Simulation summary

| Compound | Space group | Method | Result |
|---|---|---|---|
| monoclinic Bi₂RuO₆ | C2/m | r²SCAN | avg. spin mag. moment per Ru (own + induced) 1.15 μ_B |
| monoclinic Na₃ScCr₂S₆ | C2/m | r²SCAN | avg. spin mag. moment per Cr (own + induced) 3 μ_B |